First-principles data

Formula; Case; Functional; Remark; Core-level As 3d binding-energy shift (relative to the same atom without the defect) [eV]
Al2O3 on As-terminated In0.5Ga0.5As(001); "As atom (bonded to 1 Ga at 2.41 Å, 1 Al at 2.56 Å and 1 In at 2.69 Å; 4.2 Å from the defect's centre; 0.6 Å into the In0.5Ga0.5As from the interface) at an As dangling bond (backed by one As, one Ga and one In) with S in place of the As (charge -2; 1.0 Å into the In0.5Ga0.5As from the interface) in a stack"; r²SCAN ΔSCF on HSE06 geometries; "atoms' shifts narrowly missed their lab check; one small model of the interface; the alloy is an ordered stand-in; includes a wider rearrangement of the stack"; -1.14